Calculated properties

A C atom (bonded to 3 H and N; one of 6 alike) of gaseous tris(dimethylamido)(isopropyl)tin (Sn(iPr)(NMe2)3) (isolated molecule) was studied in RPBE ΔSCF on r2SCAN+rVV10 geometries, where its core-level C 1s binding energy (from the vacuum level, calibrated to one measured line) equals 290.71 eV and its core-level C 1s binding-energy shift (relative to C bonded to 4 H in gaseous CH4) equals -0.13 eV. Within HSE06 ΔSCF on r2SCAN+rVV10 geometries, a C atom (in a molecule with no bond to the surface; bonded to 3 H and N; one of 4 alike) of intact adsorbed Zr(NEtMe)4 on amorphous SiO2 with 4.1 Si-CH3 per nm² (coverage 0.69 per nm²) (remark: its lab check passed, but had no case like this; one small patch, and a learned potential made the glass) is found to have a core-level C 1s binding energy (from the vacuum level of the adsorbate-free surface, calibrated to one measured line) of 290.09 eV.